Computed values

K4Hg2PoSe (Amm2) by HSE06 hybrid DFT => calculated band-gap energy 0.28 eV